DFT results

[optB88-vdW] Fe₂NNiZn (P4/mmm, tetragonal): density of states N(E) averaged over approximately EF ± 0.2 eV = 0.767 states/eV per atom, degree of spin polarisation around EF = -23.31 %, maximum local spin moment = 1.930 μB
[DFT-r2SCAN] NaO₆Pb₂Sc (R3, rhombohedral): heat of formation = -1.82 eV/atom
[HSEsol] Fe8Co2SnSi (I4/mmm): theoretical energy band gap = 0.00 eV
[DFT-r2SCAN] AsTe₂Y₃ (P-3m1, trigonal), ε_biax = +1.5% in the (0001) plane, all other strains zero: lowest zone-center optical phonon frequency (negative if imaginary) = 76.31 cm⁻¹
[PET-MAD-S 1.6 (machine-learned potential)] Cu₃Ir₂Mo₃ (Amm2, orthorhombic): lowest zone-center optical phonon frequency (negative if imaginary) = 57.49 cm⁻¹
[DFT-HSE06] AlAuHf (P-6m2, hexagonal): incompressibility = 142 GPa
[mBEEF] Hf2VAu (P4/mmm): atomic volume = 17.9 A^3/atom
[HSEsol] Pt₂Si₃ (P6₃/mmc, hexagonal): theoretical energy band gap = 0.00 eV
[HISS+SOC] CsSe₃Si (P-1, triclinic): theoretical energy band gap = 2.90 eV
[HISS] HfNb₂ (Cmcm, orthorhombic): density of states N(E) averaged over approximately EF ± 0.2 eV = 0.975 states/eV per atom
[DFT (LDA)] Au2AgAl (Cmmm): atomic volume = 16.1 A^3/atom
[DFT-PBEsol] CsAgSiF6 (P312) (remark: without LO-TO splitting): highest optical phonon frequency at Γ = 688 cm⁻¹